First-principles data

| Crystal | Space group | Method | Remark | Result |
|---|---|---|---|---|
| Sn₂AgCu₃Y₄ | Cm, no. 8 | GAM | doubtful: it relaxed to a cell whose proportions differ from the given one's by over 8% | density of states N(E) averaged over approximately E_F ± 0.4 eV 0.736 states/eV per atom; excess enthalpy over a mechanical mixture of Cmmm Y₂Cu₂Sn and Cmmm Y₂Ag₂Sn 15.58 meV per atom |
| Y4Co4InGa | C2/m | HSE06 | doubtful: it relaxed to a cell whose proportions differ from the given one's by over 8% | density of states N(E) averaged over approximately E_F ± 0.4 eV 0.443 states/eV per atom; near-E_F spin polarization -14.23 %; maximum site-projected spin moment 1.924 Bohr magnetons; excess enthalpy over a mechanical mixture of Immm Y₂Co₂Ga and Immm Y₂Co₂In -120.4 meV per atom |
| ZrRuIrIn | I-4m2 | TASK | - | density of states N(E) averaged over approximately E_F ± 0.4 eV 0.189 states/eV per atom |
| HfZrNbN3 | P63mc | WC | - | density of states N(E) averaged over approximately E_F ± 0.4 eV 0.248 states/eV per atom |
| AuPdSn | Imm2 | LDA | doubtful: it relaxed to a cell whose proportions differ from the given one's by over 8% | density of states N(E) averaged over approximately E_F ± 0.4 eV 0.368 states/eV per atom |
| VHf₃C₄ | Pm-3m, no. 221 | LDA | - | density of states N(E) averaged over approximately E_F ± 0.4 eV 0.339 states/eV per atom; G_VRH 195.1 GPa; polycrystalline Young's modulus (Hill) 471.5 GPa; excess enthalpy over a mechanical mixture of Fm-3m HfC and Fm-3m VC 133.7 meV per atom; Poisson's ratio from the Hill-averaged bulk and shear moduli 0.208; polycrystalline longitudinal sound velocity 6.704 km s⁻¹ |
| In₂Sr | Imma, no. 74 | TM | - | density of states N(E) averaged over approximately E_F ± 0.4 eV 0.417 states/eV per atom |
| Al6MoWCo4 | I4/mmm | vdW-DF-C09 | - | density of states N(E) averaged over approximately E_F ± 0.4 eV 0.659 states/eV per atom; near-E_F spin polarization 0.88 %; maximum site-projected spin moment 0.030 Bohr magnetons |
| Ni₂PtMnN | P4/mmm, no. 123 | rev-vdW-DF2+SOC | - | density of states N(E) averaged over approximately E_F ± 0.4 eV 0.969 states/eV per atom; maximum site-projected spin moment 2.879 Bohr magnetons; largest magnitude of the atomic orbital moment μ_L 0.049 Bohr magnetons |
| Zr₄S₃SeTe₄ | P3m1, no. 156 | rVV10 | - | density of states N(E) averaged over approximately E_F ± 0.4 eV 0.349 states/eV per atom; G_VRH 15.63 GPa; polycrystalline Young's modulus (Hill) 40.26 GPa; C11 84.57 GPa; C12 22.07 GPa; C13 14.23 GPa |
| Ru₄La₂Si₃GeN₂ | Amm2, no. 38 | r2SCAN | - | density of states N(E) averaged over approximately E_F ± 0.4 eV 0.354 states/eV per atom; maximum phonon frequency at Γ (simulation cell) 938.6 cm-1 |
| Ta3NbSe8 | R-3m | LDA | - | density of states N(E) averaged over approximately E_F ± 0.4 eV 0.493 states/eV per atom |